Simulation summary

Task: estimate the r²SCAN result for Ir2Si (space group Pnma) (at T = 600 K).
Answer: median phonon MFP for thermal transport 7.3 nm, κ-weighted median phonon speed 2.0 km/s and median lifetime of the phonons responsible for heat conduction 4.4 ps

Task: estimate the r²SCAN result for KPF6 (space group R-3).
Answer: average phonon frequency of the K atoms 107 cm-1, average phonon frequency of the P atoms 623 cm-1 and average phonon frequency of the F atoms 385 cm-1

Task: estimate the r²SCAN result for PdRuP (space group F-43m).
Answer: Tc (μ* = 0.10) 0.00 K and Tc (μ* = 0.16) 0.00 K

Q: What does r²SCAN give for PtBi2CaO6 (space group R3)?
A: The static dielectric constant ε0 is 52.

Task: estimate the r2SCAN+rVV10 result for Au2SrSe2 (space group I41/amd) (remark: without LO-TO splitting).
Answer: highest optical phonon frequency at Γ 244 cm-1

Q: What does r2SCAN with spin–orbit coupling give for conduction electrons in As4Se3 (space group R-3m) (remark: The undoped crystal's own electrons and holes change the coefficient by 10 μV/K or more up to 10¹⁹ per cm³ at 300 K, up to 10²⁰ at 600 K and up to 10²⁰ at 900 K, and the second set's often at heavier doping and lower temperature too. Those values hang on the gap, and on giving electrons and holes the same relaxation time. r2SCAN usually makes a gap too narrow. HSE06 gives these bands a gap of 0.14 eV)?
A: The S (600 K, doping 1e+18 cm⁻³) is -28 μV K⁻¹, the S (600 K, doping 1e+19 cm⁻³) is -62 μV K⁻¹, the S (600 K, doping 1e+20 cm⁻³) is -186 μV K⁻¹ and the S (600 K, doping 1e+21 cm⁻³) is -76 μV K⁻¹.

Task: estimate the r²SCAN result for Fe2Ba2N3 (space group Cmce) (remark: has imaginary modes).
Answer: minimum phonon frequency (negative if imaginary) -199 cm-1 and high-frequency edge of the phonon DOS 746 cm-1

Q: What does HSE06 give for RuCa3NaO6 (space group R-3c)?
A: The high-frequency dielectric constant ε∞ is 4.33, the real part of the refractive index is 2.08, the optical birefringence is 0.072, the reflectance in the transparent region below the gap is 0.123 and the αel is 17.1 Å³ per formula unit.

Q: What does r²SCAN give for Ca10O26P6 (space group P-3)?
A: The average second-order on-site IFC of Ca atoms is 124 N/m, the average second-order on-site IFC of P atoms is 1038 N/m and the average second-order on-site IFC of O atoms is 319 N/m.

Task: estimate the r²SCAN result for AlGa2Ag3Se6 (space group I-4).
Answer: largest electro-optic tensor element rij 4.20 pm/V, largest EO figure of merit n³r 79.8 pm/V and maximum electro-optic figure of merit n³r/ε (ε along the field) 8.13 pm/V

Task: estimate the r2SCAN with spin–orbit coupling result for p-type conduction in MgAg2GeO4 (space group I-4) (remark: The undoped crystal's own electrons and holes change the coefficient by 10 μV/K or more up to 10¹⁸ per cm³ at 600 K and up to 10²⁰ at 900 K, and the second set's often at heavier doping and lower temperature too. Those values, of which some even have their sign reversed, hang on the gap, and on giving electrons and holes the same relaxation time. r2SCAN usually makes a gap too narrow. HSE06 gives these bands a gap of 1.93 eV).
Answer: maximum power factor divided by relaxation time at 300 K 23 ×10¹⁰ W/(m K² s), maximum power factor divided by relaxation time at 600 K 27 ×10¹⁰ W/(m K² s) and maximum power factor divided by relaxation time at 900 K 24 ×10¹⁰ W/(m K² s)

Task: estimate the HSE06 result for ZrZnLa2O6 (space group R-3).
Answer: high-frequency dielectric constant ε∞ 4.39, real part of the refractive index 2.09, optical birefringence 0.102, reflectance in the transparent region below the gap 0.125 and αel 16.8 Å³ per formula unit